Calculated properties

| Compound | Space group | System | Functional | Remark | Result |
|---|---|---|---|---|---|
| tetragonal VAl₃ (vanadium trialuminide) | I4/mmm | D022 structure, in tension along [100], other stresses relaxed | r²SCAN | this method missed its lab check; run without spin, though a magnetic state lies lower at the highest stress; in r2SCAN an instability sets in before the peak | ideal tensile strength (first peak of the true stress) 22.0 GPa; ratio of the ideal strength to the Young's modulus 0.108 |
| W (tungsten) | Im3̄m | ordered alloy with Nb substituting for 1 of 16 W atoms, neutral W15Nb cell of symmetry Pm-3m, in tension along [100], other stresses relaxed | r²SCAN | not checked against measurements; earlier instabilities weren't tested | ideal tensile strength (first peak of the true stress) 32.6 GPa; engineering tensile strain at the peak stress 17.5 % |
| Te substituting for Cu at the Σ9 (221)[1-10] symmetric tilt grain boundary in fcc Cu | - | one Te atom per 0.39 nm² of boundary, pulled along its normal at 0 K with the lateral lattice held, 80-site bicrystal 5.1 Å across at its narrowest with boundaries 12 Å apart | PBEsol | not checked against measurements; a rearranged structure's, as it gave way in part first, so it may depend much on the loading steps; usually a few % past an instability | ideal tensile strength (the highest normal stress) 11.0 GPa |
| Ru (ruthenium) | P6₃/mmc | ordered alloy with Pt substituting for 1 of 16 Ru atoms, neutral Ru15Pt cell of symmetry P-6m2, in tension along [0001], other stresses relaxed | PBEsol | not checked against measurements; earlier instabilities weren't tested; the pure host has one before its peak | ideal tensile strength (first peak of the true stress) 41.1 GPa; engineering tensile strain at the peak stress 12.5 %; change in the ideal tensile strength from the pure host's -13.8 % |
| CoAl | Pm-3m | under a constant hydrostatic pressure of 4 GPa, in tension along [111], other stresses relaxed, stress and strain counted from the hydrostatic state | r²SCAN | not checked against measurements; run without spin, though a magnetic state lies lower at the highest stress | ideal tensile strength (first peak of the true stress) 36.3 GPa; engineering tensile strain at the peak stress 27.5 % |
| cubic FeAl (iron monoaluminide) | Pm3̄m | in tension along [110], other stresses relaxed | RPBE | the same calculation in r2SCAN missed its lab check; in r2SCAN an instability sets in before the peak | ideal tensile strength (first peak of the true stress) 33.2 GPa |
| hexagonal CdS (cadmium sulfide) | P6₃mc | wurtzite structure, in tension along [10-10], other stresses relaxed | RPBE | the same calculation in r2SCAN missed its lab check | ideal tensile strength (first peak of the true stress) 6.41 GPa |
| cubic CoFe (equiatomic iron-cobalt) | Pm3̄m | in tension along [110], other stresses relaxed | r²SCAN | the same calculation in PBEsol missed its lab check; in PBEsol an instability sets in before the peak | ideal tensile strength (first peak of the true stress) 41.1 GPa |
| cubic CeO₂ (ceria) | Fm3̄m | fluorite-type structure, in tension along [100], other stresses relaxed | RPBE | the same calculation in r2SCAN missed its lab check; in r2SCAN an instability sets in before the peak | ideal tensile strength (first peak of the true stress) 63.7 GPa |
| rhombohedral Ga₂O₃ (gallium oxide) | R3̄c | corundum-type structure, in tension along [0001], other stresses relaxed | HSE06 on r2SCAN geometries | the same calculation in r2SCAN missed its lab check; in r2SCAN an instability sets in before the peak | ideal tensile strength (estimated at r2SCAN's peak strain) 48.8 GPa |
| ideal, defect-free fcc Ag | - | pulled normal to (111) at 0 K with the lateral lattice held and no shear, in its smallest cell, which allows no slip | r²SCAN | not checked against measurements | ideal tensile strength (the highest normal stress) 13.0 GPa |
| Ti2AlC | P63/mmc | MAX-phase structure, in tension along [0001], other stresses relaxed | RPBE | the same calculation in r2SCAN missed its lab check | ideal tensile strength (first peak of the true stress) 23.9 GPa |